Compound & Space group & System & Theory & Remark & Result \\
\hline
the intermediate in the aqueous cleavage of the Si-Br bond of SiH2(SiH3)-Br (a cluster model of silicon after a halogen's etch) by F⁻ & - & 3 further explicit waters, etchant at 1 mol/L, associative path; at this point: adduct & ωB97M-V/SMD//B3LYP-D4 & - & Si-Br Wiberg bond order (bond to the leaving group) 0.26; intrinsic atomic orbital charge on the central Si 0.81 e; intrinsic atomic orbital charge on the leaving Br -0.78 e; Si-F Wiberg bond order (new bond) 0.49 \\
CF3COOH on a free-standing MoS2 monolayer & - & coverage 0.72 per nm², intact & RPBE-D3//r²SCAN+rVV10 & not checked against measurements & adsorption energy (negative if bound) -0.29 eV \\
the gas-phase abstraction Al(CH3)2Cl + SiCl3 → Al(CH3)2 + SiCl4 & - & - & ωB97X-D3(BJ) & - & Al-Cl distance (reacting bond in the first reactant) 2.11 Å; Al-Cl Mayer bond order (reacting bond in the first reactant) 1.14; Hirshfeld charge on the Al in the first reactant 0.58 e \\
OH-terminated amorphous Al2O3 (7.2 OH nm⁻²) & - & reaction Mo(CO)6 → Mo(CO)5* + CO at a full inhibitor layer of iodoethane (bound by EtI + H* → C2H5* + HI; 4.5 per nm²), 1.11 nm² cell & rev-vdW-DF2//r²SCAN+rVV10 & not checked against measurements; one patch of a glass that a learned potential made; the slab has a lower form & reaction energy (from the separated reactants to the adsorbed products) 1.69 eV; reaction energy (from the separated reactants to the separated products) 1.71 eV \\
amorphous InGaZnO4 with a surface OH density of 6.9 nm⁻² & - & surface O atom (bonded to Ga and 2 Zn; 2.8 Å below the adsorbate-free surface's top heavy atom) beside intact adsorbed pyridine, coverage 0.86 per nm² & r²SCAN on r²SCAN+rVV10 geometries & one small patch, and a learned potential made the glass; the surface is metastable, as it has a lower form; a bond of the surface opens & Bader charge of O (ground state) -1.27 e; Bader charge of O (with the core hole, counting its charge) -0.78 e \\
substitutional nitrogen on the zirconium sublattice of an unsupported β-ZrNCl monolayer & - & - & dielectric-dependent range-separated hybrid r²SCAN & one charge is never the lowest in HSE06 (negative U); such values missed their lab check & transition level above valence band (+1/0) 2.33 eV; transition level below conduction band (+1/0) 1.55 eV; transition level relative to the vacuum level (+1/0) -5.64 eV; transition level above valence band (0/-1) 1.79 eV; transition level below conduction band (0/-1) 2.09 eV; transition level relative to the vacuum level (0/-1) -6.18 eV \\
clean Al-terminated RuAl(210) surface (CsCl-type structure) & - & primitive surface cell & r2SCAN & not checked against measurements & fraction of electrons reflected into another band 0.30 \\
antiphase boundary on (0 0 1) with displacement vector 1/2[1 0 0] in fluorite NiSi2 & - & - & r2SCAN & not checked against measurements & antiphase boundary energy 1.141 J/m² \\
diamond cubic Si & - & C interstitial defect adjacent to a substitutional Pt dopant (C(i)–Pt(Si)), charge -1, spin 1/2, about Cs symmetry, nucleus: Si with 4 Si at 2.33 to 2.37 Å, 3.29 Å from the atom with the most spin, mean of 2 alike & DD-PBE0 on HSE06 geometries & the isotropic part lacks core polarization & isotropic ²⁹Si hyperfine coupling a -50.7 MHz; axial ²⁹Si hyperfine coupling b (A∥ = a + 2b) -5.23 MHz \\
Cl atom transfer from adsorbed SiCl3F to the Si-terminated (112) surface of tetragonal WSi2, leaving SiCl2F* & - & - & harmonic transition-state theory on rev-vdW-DF2 & this method missed its lab check on barriers; DFT didn't follow the whole path; the saddle is mainly another motion than the bond's breaking & log10 of the forward rate constant in s⁻¹ (200 °C) 8.7; log10 of the forward rate constant in s⁻¹ (300 °C) 9.3; log10 of the forward rate constant in s⁻¹ (400 °C) 9.7; log10 of the backward rate constant in s⁻¹ (300 °C, per site at unit coverages) -2.9; log10 of the reaction probability per collision from the gas (300 °C) -3.7 \\
substrate-free ultrathin HfO2 film (polar orthorhombic Pmn21 parent phase, (010) orientation, 8 cation layers) & - & indexed on a 3.4 × 5.1 × 3.8 Å cell, bare & LDA on r²SCAN+rVV10 geometries & not checked against measurements; it may have no barrier to the lower form; only metastable & surface energy (mean of both faces) 1.2 J/m2; energy relative to the bulk monoclinic (P21/c) phase 349.8 meV per cation; magnitude of the difference between its faces' vacuum levels 0.00 eV \\
gaseous SiH2(OH) & - & name: dihydrido(hydroxo)silicon & CCSD(T)//ωB97X-D3(BJ) & not checked against measurements & vertical ionization energy 8.30 eV; adiabatic ionization energy 7.28 eV; vertical electron affinity 0.54 eV; adiabatic electron affinity 1.17 eV; anion vertical detachment energy 1.88 eV \\
a shorted capacitor of wurtzite Al0.67Sc0.33N (0001) between N-ended WN(0001) electrodes & - & 8 cation planes thick, ordered alloy with zigzag chains of the rarer cation, NiAs-type WN strained to fit the film, abrupt single-domain model & PBEsol in Quantum ESPRESSO on r²SCAN+rVV10 geometries & the same calculation in HSE06 missed its lab check; an electrode reconstructed; a band edge is near the Fermi level in r2SCAN+rVV10, so carriers may spill into the film & electron barrier (interface that the polarization points away from) 2.26 eV; electron barrier (interface that the polarization points toward) 2.63 eV; hole barrier (interface that the polarization points away from) 0.60 eV; hole barrier (interface that the polarization points toward) 0.23 eV \\
Al(C2H5)Cl2 on the Al/Rh-terminated (110) surface of RhAl & - & - & r²SCAN+rVV10//rev-vdW-DF2 & the same calculation in rev-vdW-DF2 missed its lab check on binding energies & harmonic free energy of adsorption at 10 Pa (200 °C) -0.88 eV; harmonic free energy of adsorption at 10 Pa (300 °C) -0.62 eV; harmonic free energy of adsorption at 10 Pa (400 °C) -0.36 eV \\
reaction Hf(SH)(g) → Hf(g) + SH(g) & - & - & PBE0-D3(BJ)//ωB97X-D3(BJ) & not checked against measurements; an atom's spin-orbit lowering may be too small; the neutral has a lower form & bond dissociation energy at 0 K 3.79 eV \\
polar orthorhombic (Pca21) ZrO2 with Al on 3.12% of the cation sites, Y on 3.12% of the cation sites and compensating vacancies on 1.56% of the O sites & - & stress-free, one quasi-random Zr30AlYO63 cell & r²SCAN+rVV10 & - & effective coordination number of Al 4.9; mean bond length of Al 1.881 Å; effective coordination number of Zr 6.6; mean bond length of Zr 2.140 Å; effective coordination number of Y 6.9; mean bond length of Y 2.264 Å \\
gas-phase reaction In(iPr-fmd)3 + NH3 → In(NH2)(iPr-fmd)2 + HiPr-fmd & - & iPr-fmd: N,N'-diisopropylformamidinato & transition-state theory on ωB97M-V//PBE0-D3(BJ) & not checked against measurements; the saddle lies below the separated products; the barrier from the reactants' complex may be much higher & log10 of the rate per molecule in s⁻¹ under 100 Pa of the co-reactant (200 °C) 2.4; log10 of the rate per molecule in s⁻¹ under 100 Pa of the co-reactant (300 °C) 2.8; log10 of the rate per molecule in s⁻¹ under 100 Pa of the co-reactant (400 °C) 2.9 \\
bare TiN(100) & - & full inhibitor layer of methanethiol (bound by MeSH → CH3S* + ½ H2), 1.78 nm² cell, 6.2 molecules per nm² & r²SCAN+rVV10 & its electronic state is in doubt & mean length of the S-Ti bonds to the surface 2.56 Å; mean Bader charge of a molecule's largest adsorbed fragment -0.50 e; change in the cell's dipole moment from the uninhibited surface (positive if its positive end points outward) -0.81 e Å \\
NbSi2 & P6_222, #180 & 0.2 at.% excess Si & r²SCAN + transition-state theory with r²SCAN vibrations & this method missed its lab check on diffusion in compounds; a lower path may exist & Arrhenius activation energy at 300 °C of the net-transport (not tracer) diffusivity of whole formula units (in the basal plane) 4.36 eV; log10 of the net-transport (not tracer) diffusivity of whole formula units in cm²/s at 100 °C (in the basal plane) -61.9; log10 of the net-transport (not tracer) diffusivity of whole formula units in cm²/s at 300 °C (in the basal plane) -41.2; log10 of the net-transport (not tracer) diffusivity of whole formula units in cm²/s at 400 °C (in the basal plane) -35.6; prefactor of the net-transport (not tracer) diffusivity of whole formula units (in the basal plane) 0.001 cm²/s; activation volume of the net-transport (not tracer) diffusivity of whole formula units (in the basal plane) 0.86 atomic volumes \\
Ru(0001) fully covered with fcc-site H & - & N atom (bonded to 2 H and N, and to Ru of the surface) of intact adsorbed N2H4, coverage 0.99 per nm² & RPBE ΔSCF on r²SCAN+rVV10 geometries & not checked against measurements & core-level N 1s binding-energy shift (relative to N bonded to 2 H and N in gaseous N2H4, after adding the adsorbate-free surface's work function) -0.73 eV \\
gas-phase reaction SiCl2(CH3)2 → SiCl2CH3 + CH3 & - & - & ωB97M(2)//PBE0-D3(BJ) & not checked against measurements & reaction enthalpy at 298 K 398.4 kJ/mol \\
4H-SiC & - & Fe interstitial defect (Fe(i)), net spin 3 μB at charge +1 and 2 μB at charge 0, in a metastable form at charge +1 & DD-r²SCAN & such values missed their lab check & vertical emission energy if radiative (electron capture at charge +1) 1.35 eV; vertical photoionization energy (electron release from charge 0) 2.12 eV; vertical emission energy if radiative (hole capture at charge 0) 1.38 eV; vertical photoionization energy (hole release from charge +1) 2.15 eV \\
interstitial H near the interface of Hf0.5Zr0.5O2/SiO2 on Si(001) & - & 2.8 Å into the amorphous SiO2 from interface 3, the second interface of SiO2 with Hf0.5Zr0.5O2, bonded to 1 O at charge +1, bonded to 1 Si at charge -1, Fermi level at the VBM of Si, against H2 molecules & r2SCAN & one site in one model; not checked against measurements & formation energy (charge +1) 0.23 eV \\
Ga-Zn-O in the amorphous phase (Ga:Zn at. ratio 5:1) & - & Ga atom (bonded to 4 O; 2.62 Å from the defect) at interstitial H (charge -1; as a hydroxyl; nearest metals Ga at 2.4 Å, Ga at 2.6 Å, Ga at 2.6 Å, Ga at 2.8 Å and Zn at 2.8 Å) & r2SCAN & not checked against measurements; a learned potential made the glass; it may ionize in a larger cell; metals trap two of the electrons, and in HSE06 such forms are almost never as stable as charge +1; includes a lasting rearrangement of the glass; without the cell's charged background, about 0.2 eV higher per unit of positive charge; with the core hole its sign may differ & initial-state Ga 1s binding-energy shift (relative to its element's mean in the defect-free film) -0.26 eV; initial-state Ga 1s binding-energy shift (relative to the same atom without the defect) -0.41 eV \\